Q: What does r2SCAN+D3(BJ) give for ScAuF4 (Cmmm)?
A: The average volume per atom is 16.1 Å3/atom.

Q: What does PBEsol give for SnZrS4 (P-4m2)?
A: The average volume per atom is 21.0 Å3/atom.